{"formula": "regular Al–O bond near the a-Al2O3/monolayer MoS2 interface", "case": "2.1 Å into the amorphous Al2O3 from interface 1, total charge 0, reaction: Al-O + H2 → Al-H + H-O", "xc": "RPBE", "remark": "one path at one site in one model; may include a change elsewhere in the stack; the end differs between HSE06 and r2SCAN; not checked against measurements", "relative energy of the final state (zero: separated neutral site and H2 gas molecule) [eV]": 2.37}
{"formula": "O-vacancy defect near the interface of an amorphous HfO2 film on amorphous SiO2 (model #2)", "case": "1.2 Å into the amorphous SiO2 from interface 1, total charge 0, reaction: Si-Si + H2 → Si-H + H-Si", "xc": "HSE06", "remark": "one path at one site in one model; an end point may not be fully relaxed; may include a change elsewhere in the stack; the path dips below its end; the products have a lower arrangement; not checked against measurements", "relative energy of the final state (zero: separated neutral site and H2 gas molecule) [eV]": 0.51}
{"formula": "an O vacancy near the interface of amorphous La2O3 on amorphous HfO2", "case": "0.5 Å into the amorphous La2O3 from interface 1, total charge 0, reaction: the O vacancy + H2 → 2 H on its cations", "xc": "HISS", "remark": "one path at one site in one model; the H2 is bound to the site; not checked against measurements", "relative energy of the final state (zero: separated neutral site and H2 gas molecule) [eV]": -2.28}